DFT results

Formula & Symmetry & Case & Functional & Remark & Result \\
\hline
H interstitial in low-density amorphous InGaZnO$_{4}$ (5.24 g/cm³) & - & averaged over sites & HSE06 (relaxed in HSE06) & a learned potential made the glass; not checked against measurements & lowest single-step proton hopping barrier between O atoms, charge state +1 0.73 eV \\
Sn-segregated Cu(111)/Ti(0001) coincidence interface & - & A = 0.66 nm² per solute, coincidence lattice of 4:3 surface meshes, azimuthal rotation 30°, Ti strained by -0.6% and -0.6% & DFT-r2SCAN & this method missed its lab check; an idealized interface, with no sites tried inside the Ti; the conductor would break within itself first & Rice-Wang ΔW$_{sep}$ per solute, solute retained on the cleaved Cu surface (< 0 embrittling) -1.25 eV; Δ(2γ_int), solute on the Cu fracture surface -0.30 J/m² \\
reaction Cu(acac)2* → Cu(CH3C(O)CHC(CH2)O)(acac)* + H* on Al-terminated θ-CuAl2(001) precovered with 1.1 acac per nm² & - & 1.83 nm² cell, acac: acetylacetonate & rev-vdW-DF2 & this method missed its lab check on clean surfaces' barriers & transition-state level on the energy profile, with the gas-phase reactant as zero -3.93 eV \\
3R-molybdenum disulfide & - & Mo-site Y, μ$_{i}$ = μ$_{i}$(pure element) for every species & rev-vdW-DF2 with HSE06 band edges & not checked against measurements & defect formation energy at mid-gap 0.36 eV; defect charge state q (E$_{F}$ at midgap) -1 e \\
H_i in the interfacial region of Si$_{2}$N$_{2}$O on Si(001) & - & 4.5 Å from interface 2 in a-Si$_{2}$N$_{2}$O, bonded to 1 N for q = +1 and to 2 Si for q = -1 & DFT-HSE06 & one site in one model & net spin moment of the cell at charge 0 1 μB; IAO atomic charge of H for the defect in charge state 0 -0.03 e; largest atomic Hirshfeld spin population, on H, charge state 0 0.42 μB \\
hydroxylated In$_{2}$O$_{3}$ (bixbyite) (111), 3.4 bridging OH/nm^2 & - & reaction O-H* + Si2Cl6 → O-Si(SiCl3)Cl2* + HCl (first ligand exchange; SiCl3 = trichlorosilyl), in-plane supercell area 1.78 nm² & r²SCAN+rVV10 & not checked against measurements; other bonds change too & overall reaction energy, from separated reactants to separated products -1.15 eV \\
monoclinic hafnium oxide & - & O-site As, threefold-coordinated O site, -1 charge state, off-center As, free-carrier scattering neglected, defect concentration 1×10²⁰ cm⁻³, directionally averaged & PBEsol (partly with r²SCAN force constants) + T-matrix and Boltzmann transport & the same calculation in r2SCAN missed its lab check on dopants that give free carriers; the host's anharmonic force constants fit less well than usual & κ$_{lat}$ at 300 K with the defects modeled as pure mass disorder 12.6 W/mK \\
removal of one fluorine atom from an isolated RuF3 molecule to leave RuF2 & - & - & CCSD(T)//ωB97X-D3(BJ) & not checked against measurements & energy required to break the bond at T = 0 K 3.11 eV \\
wurtzite Al0.75Sc0.25N with Mg on 6.25% of the cation sites and compensating vacancies on 2.08% of the N sites & - & stress-free, one quasi-random Al33Sc12Mg3N47 cell, uniform polarization reversal through the layered hexagonal structure & DFT-r2SCAN & - & spontaneous polarization P$_{s}$ (half the switched charge along c) 108.5 μC cm⁻² \\
monoclinic (P21/c) HfO2 with Ce on 12.5% of the cation sites, with the dopants filling adjacent cation planes in turn, normal to the polar phase's a axis & - & stress-free, Hf28Ce4O64 cell & r²SCAN+rVV10 & not checked against measurements & energy difference from the polar Pca2_1 phase, E − E(Pca2_1) -23.0 meV per formula unit \\
clean Si0.5Ge0.5(001)-2×1 & - & band of the umbrella of SiH3 bonded to Si (one mode per cell) at the reacting site after the step SiH4(g) → SiH3* + H* (at the two atoms of one dimer (bare Si and bare Si)), 2.5 nm² per periodic cell & DFT-PBEsol & not checked against measurements; the product may have lower forms & I$_{IR}$ per cell (E ⊥ surface) 100 km/mol \\
one N atom replacing one O atom in amorphous In-Zn oxide (In:Zn atomic ratio 1:1) & - & charge +1, as N bonded to an O, with O bonded to Zn at 2.04 Å, In at 2.12 Å, and N bonded to Zn at 1.96 Å, In at 2.15 Å, In at 2.26 Å & DFT-r2SCAN & a learned potential made the glass & bond length d(O-N) 1.528 Å; maximum harmonic wavenumber ν̃_max of the defect atoms, host held fixed 770 cm⁻¹; Bader charge on that O atom -0.91 e; Bader charge on that N atom -0.91 e \\
[Ga(H$_{2}$O)$_{6}$]³⁺(aq) + C$_{6}$H$_{4}$O$_{2}$²⁻(aq) ⇌ [Ga(C$_{6}$H$_{4}$O$_{2}$)(H$_{2}$O)$_{4}$]⁺(aq) + 2 H$_{2}$O & - & ligand, in any protonation state: catecholate & ωB97M-V/SMD//B3LYP-D4 with no outer waters & this method missed its lab check; the method's mean absolute error on like measurements is 8.1 log units & log₁₀ K$_{bind}$ (25 °C) 43.7; standard-state reaction Gibbs free energy (25 °C) -249.5 kJ/mol \\
Cd1 P1 Pt5 & No. 123 & r2SCAN-optimized geometry & DFT-r2SCAN & - & resistivity–mean free path product for transport along a, constant-λ approximation 15.7 ×10⁻¹⁶ Ω m²; product of bulk resistivity and electron mean free path for current along c, with constant mean free path 15.3 ×10⁻¹⁶ Ω m²; ρλ product (constant mean free path, from the direction-averaged conductivity) 15.5 ×10⁻¹⁶ Ω m² \\
dried amorphous SiO2, with strained, exposed Si and 1.4 free OH per nm² & - & surface Si atom (bonded to 4 O, and to O of the adsorbate; 1.5 Å below the adsorbate-free surface's top heavy atom) beside intact adsorbed EtOH, coverage 0.69 per nm² & r²SCAN on r²SCAN+rVV10 geometries & one small patch, and a learned potential made the glass; the surface is metastable, as it has a lower form & ground-state q$_{Bader}$(Si) 3.23 e; Si Bader charge (core-hole state, incl. hole charge) 3.36 e \\
gas-phase dissociative electron attachment e⁻ + InMe2(NMe2) → InMe2 + NMe2⁻ & - & - & r²SCAN-D4//ωB97X-D3(BJ) & not checked against measurements & 0 K thermochemical limit for the reaction 2.03 eV \\